Computed values

- Zn3BeSe4 in P-43m, electrons in the conduction band: r2SCAN+SOC maximum PF/τ at 300 K 1.6 ×10¹⁰ W/(m K² s), maximum PF/τ at 600 K 4.4 ×10¹⁰ W/(m K² s), maximum PF/τ at 900 K 7.9 ×10¹⁰ W/(m K² s)
- Nb3Ga2 in P4/mbm: r2SCAN Nb c-axis RMS displacement at 298 K 0.058 Å, u_rms of Nb perpendicular to c at 298 K 0.062 Å, Ga c-axis RMS displacement at 298 K 0.066 Å, u_rms of Ga perpendicular to c at 298 K 0.060 Å
- Ga4SnS7 in Pc, at 300 K: r2SCAN a-axis phonon thermal conductivity κph 1.2 W/(m K), κL along b 0.97 W/(m K), lattice part of the thermal conductivity along c 1.1 W/(m K)
- ordered Hf0.5Zr0.5O2 in I41md: r2SCAN highest electromechanical coupling k² in the thickness-shear mode 0.0 %, maximum effective transverse piezoelectric coefficient e31,f 0.01 C/m², highest figure of merit for piezoelectric energy harvesting 0 GPa
- Rb3CuO2 in P21/c: r2SCAN average phonon frequency of the Rb atoms 82 1/cm, average phonon frequency of the Cu atoms 177 1/cm, average phonon frequency of the O atoms 302 1/cm
- Ca5TiN4F2 in Amm2: r2SCAN largest ωLO among the polar modes 706 1/cm
- Ag2InAlSe4 in I-4: r2SCAN+SOC (remark: The undoped crystal's own electrons and holes change the coefficient by 10 μV/K or more up to 10¹⁸ per cm³ at 900 K, and the second set's often at heavier doping and lower temperature too. Those values hang on the gap, and on giving electrons and holes the same relaxation time. r2SCAN usually makes a gap too narrow. HSE06 gives these bands a gap of 1.57 eV) Seebeck coefficient S (undoped, DOS scattering, 600 K) -841 μV/K, Seebeck coefficient S (undoped, DOS scattering, 900 K) -540 μV/K
- K3DySi2O7 in P63/mcm, at 300 K: r2SCAN 50% thermal conductivity accumulation frequency 51 1/cm, 90% thermal conductivity accumulation frequency 300 1/cm
- BaSiTeO6 in P312: r2SCAN percentage lattice strain Δa/a at 1% volume dilatation 0.22, Δc/c (%) per 1% ΔV/V 0.56
- Cd3SeS2 in Fdd2, at 300 K: r2SCAN+rVV10 median MFP of heat-carrying phonons 110 nm, median group velocity of heat-carrying phonons 1.8 km/s, median lifetime of the phonons responsible for heat conduction 60 ps
- Mg31ZnO32 in Pm-3m: HSE06 optical dielectric constant 3.01, optical index n 1.74, birefringence 0.000, below-gap reflectance 0.072, electronic part of the polarisability (αel) 57.1 Å³ per formula unit
- ZnGa2Te2Se2 in P1, at 300 K: r2SCAN+rVV10 a-axis phonon thermal conductivity κph 5.9 W/(m K), κL along b 6.4 W/(m K), lattice part of the thermal conductivity along c 7.5 W/(m K)
- ytterbium arsenate in I41/amd, at 600 K: r2SCAN median MFP of heat-carrying phonons 19 nm, median group velocity of heat-carrying phonons 3.0 km/s, median lifetime of the phonons responsible for heat conduction 6.2 ps
- Ba3TeS2 in P-3m1: r2SCAN+rVV10 and r2SCAN electron Fröhlich parameter αe 1.95, electron polaron binding energy 53 meV, effective mass of the electron polaron 0.64 m0, hole Fröhlich parameter αh 2.83, polaronic binding energy of a hole 78 meV, effective mass of the hole polaron 1.8 m0
- LiBa4CuO4(CO3)2 in I-42m: r2SCAN position of the strongest infrared absorption band 1405 1/cm, maximum IR mode intensity 2977 km/mol, total infrared absorption intensity 11633 km/mol, largest ωLO among the polar modes 1485 1/cm
- NaSnN in P63mc: r2SCAN and r2SCAN+rVV10 no 2.893, refractive index for light polarized along the c axis 2.306
- half-Heusler MgNiBi: r2SCAN average phonon frequency of the Mg atoms 214 1/cm, average phonon frequency of the Ni atoms 152 1/cm, average phonon frequency of the Bi atoms 90 1/cm
- Mg2HfSnO6 in R3: r2SCAN piezoelectric stress coefficient e33 maximized over crystal orientation 0.47 C/m², largest longitudinal piezoelectric charge coefficient 1.6 pC/N, largest shear piezoelectric modulus d 3.8 pC/N, magnitude of the hydrostatic piezoelectric coefficient dh 2.9 pC/N, maximum longitudinal piezoelectric voltage coefficient 13.9 mV m/N, max. thickness-mode k² 0.6 %
- BeGeAsP in Cc: r2SCAN (remark: signs depend on the cell's orientation) ionic contribution to the clamped EO tensor element r23 0.20 pm/V, ionic contribution to the clamped EO tensor element r13 -0.23 pm/V, ionic contribution to the clamped EO tensor element r42 0.33 pm/V, ionic contribution to the clamped EO tensor element r51 -0.35 pm/V, ionic contribution to the clamped EO tensor element r11 0.19 pm/V, ionic contribution to the clamped EO tensor element r62 0.09 pm/V
- Ge4SiS6 in Cc: r2SCAN+rVV10 and r2SCAN (remark: signs depend on the cell's orientation) piezoelectric coefficient e11 -0.31 C/m², piezoelectric coefficient e12 -0.07 C/m², piezoelectric coefficient e13 0.14 C/m², piezoelectric coefficient e15 -0.05 C/m², piezoelectric coefficient e24 0.12 C/m², piezoelectric coefficient e26 -0.06 C/m²
- Sc3O3(PO4) in R3m, p-type transport: r2SCAN+SOC maximum PF/τ at 300 K 19 ×10¹⁰ W/(m K² s), maximum PF/τ at 600 K 28 ×10¹⁰ W/(m K² s), maximum PF/τ at 900 K 27 ×10¹⁰ W/(m K² s)
- CrBON in Pmc21: r2SCAN one-dimensional rms displacement of Cr atoms at 298 K 0.062 Å, one-dimensional rms displacement of B atoms at 298 K 0.061 Å, one-dimensional rms displacement of O atoms at 298 K 0.062 Å, one-dimensional rms displacement of N atoms at 298 K 0.057 Å
- ordered ZnSe0.5S0.5 in P3m1, electrons in the conduction band: r2SCAN+SOC Seebeck coefficient at 600 K and a carrier concentration of 1e+18 cm⁻³ -361 μV/K, Seebeck coefficient at 600 K and a carrier concentration of 1e+19 cm⁻³ -176 μV/K, Seebeck coefficient at 600 K and a carrier concentration of 1e+20 cm⁻³ -55 μV/K
- α-bismuth triselenide: r2SCAN+SOC (remark: The undoped crystal's own electrons and holes change the coefficient by 10 μV/K or more up to 10¹⁸ per cm³ at 300 K, up to 10¹⁹ at 600 K and up to 10²⁰ at 900 K, and the second set's often at heavier doping and lower temperature too. Those values, of which some even have their sign reversed, hang on the gap, and on giving electrons and holes the same relaxation time. r2SCAN usually makes a gap too narrow. HSE06 gives these bands a gap of 0.09 eV) Seebeck coefficient S (undoped, DOS scattering, 300 K) -63 μV/K, Seebeck coefficient S (undoped, DOS scattering, 600 K) -65 μV/K, Seebeck coefficient S (undoped, DOS scattering, 900 K) -60 μV/K